AuCd-type PtNb, +2.4% shear strain between [010] and [001] | GGA-PBEsol | near-Fermi-level density of states (DOS, window half-width ≈ 0.2 eV) 0.841 states/eV per atom | Fermi velocity averaged over the Fermi surface 4.088 10⁵ m/s | energy difference ΔE with respect to the unstrained lattice 2.314 meV per atom | τ 1.946 GPa